Calculated properties

At the PBEsol level, GeSn2N4 (Pm) (pressure: 4 GPa) shows a conduction-band effective mass of 0.15 m₀.

At the rev-vdW-DF2 level, scheelite strontium tungsten oxide (pressure: 2.5 GPa) (remark: doubtful) shows a conduction-band effective mass of 2.89 m₀.

According to PBE+D3(BJ), AlB3N4 (Imm2) (pressure: 8 GPa) has a conduction-band effective mass of 0.42 m₀.

According to RPBE, CaPbZr2O6 (I-42m) (remark: doubtful) has a conduction-band effective mass of 0.52 m₀.

At the PBE level, a nanosheet of W2S3Se shows a conduction-band effective mass of 0.34 m₀.

According to LAK, HfGeSi2O8 (I-4m2) (biaxially strained by -2% in the (001) plane) has a conduction-band effective mass of 0.42 m₀.

According to GLLB-SC, fluoroperovskite caesium calcium fluoride has a conduction-band effective mass of 0.50 m₀.

At the PBE+D3(BJ) level, GaB3N2P2 (Imm2) shows a conduction-band effective mass of 0.54 m₀.

At the LDA level, MgZnSe2 (P3m1) shows a conduction-band effective mass of 0.11 m₀.

At the GFN1-xTB (tight binding) level, W4S5Se3 (Pm) ((001) in-plane biaxial strain of +1%, no out-of-plane cell relaxation) shows a conduction-band effective mass of 0.56 m₀.

According to PBE, SnSiO4 (Pmma) (using the GeSiO4 cell parameters) has a conduction-band effective mass of 0.61 m₀.

As measured, unstrained PbSe (Fm-3m) has an electron mass of 0.3 m_e (average weighted mass). According to PBE, rock-salt PbSe (Fm-3m) (+1.6% biaxial strain in the (001) plane) has a conduction-band effective mass of 0.14 m₀.